{"formula": "reaction Al(CH3CH(CH2)CH3)(hfac)* → Al(CH3CH(CH2)CH3)* + hfac* on Al-terminated θ-CuAl2(001)", "case": "hfac: hexafluoroacetylacetonate", "xc": "r2SCAN+rVV10//rev-vdW-DF2", "remark": "the same calculation in rev-vdW-DF2 missed its lab check; the barrier may be too low, as DFT didn't follow the whole path", "activation energy from the adsorbed reactant [eV]": 1.47}
{"formula": "the reaction Ru(acac)3* → Ru(acac)2* + acac* on Ru(0001)", "case": "acac: acetylacetonate", "xc": "RPBE//rev-vdW-DF2", "remark": "an adsorbed state has a lower form, perhaps behind a barrier; DFT didn't follow the whole path; the reactant is unbound in this method, so this means little", "activation energy from the adsorbed reactant [eV]": 0.28}
{"formula": "CCHCH₂CHCCHCH₂CO* dissociation to CCHCH₂CHCCCH₂CO* + H* at the (111) surface of iridium", "xc": "r2SCAN+rVV10//rev-vdW-DF2", "remark": "the same calculation in rev-vdW-DF2 missed its lab check", "activation energy from the adsorbed reactant [eV]": 0.69}
{"formula": "MoHI₃* dissociation to MoI₃* + H* at the (110) surface of molybdenum", "xc": "RPBE//rev-vdW-DF2", "activation energy from the adsorbed reactant [eV]": 0.32}